DFT results

According to PBEsol on HSE06 geometries, the (F(i)–F(O)) defect complex in m-ZrO2 (charge -1, spin 1/2, on the O site with 3 Zr at a mean 2.09 Å, about C1 symmetry, nucleus: Zr with 6 O at 2.13 to 2.30 Å and 2 F at 2.31 to 2.52 Å, with the most spin) (remark: hardly checked against measurements for such a metal; the orbital term is left out, and may be large; the isotropic part lacks core polarization) has a Zr-91 spin-dipolar hyperfine constant A_dip (A∥ = A_iso + 2A_dip) of -11.6 MHz.